Computed values

formula	system	method	remark	result
clean (0001) surface of the α polymorph of Al₂O₃	reaction H2 → H* + H* (dissociative adsorption), periodic surface cell, 1.37 nm²	r2SCAN+rVV10	-	H-O distance at the transition state (a bond that the reaction forms) 1.28 Å; H-Al distance at the transition state (a bond that the reaction forms) 1.75 Å; H-H distance at the transition state (a bond that the reaction breaks) 1.04 Å; lower bound on the transition state's imaginary frequency 1187 cm-1
bare α-quartz SiO2(0001), closed by siloxane bridges	reaction MeOH → OMe* + H* (dissociative adsorption), 1.44 nm² cell	r2SCAN+rVV10	the saddle covers only part of the step; the saddle may be that of another motion	H-O distance at the transition state (a bond that the reaction forms) 0.98 Å; O-Si distance at the transition state (a bond that the reaction forms) 1.69 Å; H-O distance at the transition state (a bond that the reaction breaks) 2.16 Å; O-Si distance at the transition state (a bond that the reaction breaks) 2.00 Å